Simulation summary

When CuCdAlTe3 (space group Cm, #8) is calculated with r²SCAN + spin-orbit coupling (remark: The undoped crystal's own electrons and holes change the coefficient by 10 μV/K or more up to 10¹⁸ per cm³ at 900 K, and the second set's often at heavier doping and lower temperature too. Those values hang on the gap, and on giving electrons and holes the same relaxation time. r2SCAN usually makes a gap too narrow. HSE06 gives these bands a gap of 1.36 eV), the undoped Seebeck coefficient (600 K) is -382 μV/K and the undoped Seebeck coefficient (900 K) is -258 μV/K.
We ran HSE06 + spin-orbit coupling on BaAu2 (space group P6/mmm) and found that its undoped Seebeck coefficient (300 K) is -6 μV/K, its undoped Seebeck coefficient (600 K) is -12 μV/K and its undoped Seebeck coefficient (900 K) is -16 μV/K.
We ran r²SCAN + spin-orbit coupling on Ge3Te2Se (space group P-3m1) (remark: The undoped crystal's own electrons and holes change the coefficient by 10 μV/K or more up to 10¹⁸ per cm³ at 300 K, up to 10¹⁹ at 600 K and up to 10²⁰ at 900 K, and the second set's often at heavier doping and lower temperature too. Those values hang on the gap, and on giving electrons and holes the same relaxation time. r2SCAN usually makes a gap too narrow. HSE06 gives these bands a gap of 0.29 eV) and found that its undoped Seebeck coefficient (300 K) is 118 μV/K, its undoped Seebeck coefficient (600 K) is 64 μV/K and its undoped Seebeck coefficient (900 K) is 46 μV/K.
When La5Pb3P (space group P6_3/mcm, #193) is calculated with r²SCAN + spin-orbit coupling (remark: The undoped crystal's own electrons and holes change the coefficient by 10 μV/K or more up to 10²⁰ per cm³ at 300 K, up to 10²¹ at 600 K and up to 10²¹ at 900 K, and the second set's often at heavier doping and lower temperature too. Those values, of which some even have their sign reversed, hang on the gap, and on giving electrons and holes the same relaxation time. r2SCAN can close a real gap. HSE06 gives these bands no gap), the undoped Seebeck coefficient (300 K) is -43 μV/K, the undoped Seebeck coefficient (600 K) is -31 μV/K and the undoped Seebeck coefficient (900 K) is -37 μV/K.